| Compound | Space group | Theory | Remark | ΔH_f [eV atom⁻¹] |
|---|---|---|---|---|
| Cd5Al3 | F222 | PET-OMat-S (machine-learned potential) | - | 0.1 |
| HfTa3C2P2 | No. 156 | GGA-PBE | - | -0.5 |
| SnGeS2 | Pmc21 | r2SCAN meta-GGA | doubtful: it includes the strain energy of another functional's geometry | -0.4 |
| Sr2PbGeO6 | No. 123 | GGA-PBEsol | - | -2.0 |
| In2AlNSb2 | No. 156 | PBE+D4 | - | 0.1 |
| VPtTe4 | P2/m | PBE+D3(BJ) | - | -0.3 |
| CuMnTe2 | No. 166 | DFT-LDA | doubtful: it includes the strain energy of another functional's geometry | 0.2 |
| ZrSn3S8 | No. 166 | MACE-MPA-0 (machine-learned potential) | - | -0.6 |